DFT results

With HSE06 on r²SCAN geometries, we obtain for an O atom (bonded to 1 In and 2 Ga; 3.35 Å from the defect) at an O vacancy holding one H (charge -1; as H on metal; the missing O was bonded to 2 In and 1 Zn; nearest metals Zn at 1.7 Å, In at 1.7 Å, In at 2.3 Å, Zn at 3.2 Å and In at 3.3 Å) in low-density amorphous InGaZnO4 (5.53 g/cm³) (remark: such values missed their lab check; a learned potential made the glass; metals trap two of the electrons, and in HSE06 such forms are almost never as stable as charge +1) an electric quadrupole coupling constant C_Q of the O-17 nucleus of 4.07 MHz.